First-principles data

1. ordered Al0.75Ga0.25N (#156): PET-OMat-S (machine-learned potential) enthalpy of formation -1.22 eV per atom
2. scheelite-type CaZnF4: PET-MAD-S 1.6 (machine-learned potential) enthalpy of formation -3.43 eV per atom
3. Pt3In5Ga (#119): PET-OMat-S (machine-learned potential) enthalpy of formation -0.49 eV per atom
4. ordered Sn0.25Ge0.75O2 (#47): PBE enthalpy of formation -1.42 eV per atom